Simulation summary

* V5Ru2Fe in I4/mmm: hybrid DFT (HSE06) (remark: doubtful: it includes the strain energy of another functional's geometry) E_f -0.23 eV per atom
* Co2NiAg in I4/mmm, (100) slab, 7.1 Å film: EAM (force field) γ_surf 1.51 J/m²
* PtCdAg3 in Cm: DFT (r2SCAN) DOS near EF (about ±0.4 eV) 0.285 states/eV per atom, energy of mixing ΔE_mix (reference states: PtAg4 and PtCd4, both in space group I4/m) -48.06 meV/atom
* PdTe2 in P-3m1, Si substituting for Pd, 1 in 9: HSE12s DOS near EF (about ±0.4 eV) 0.346 states/eV per atom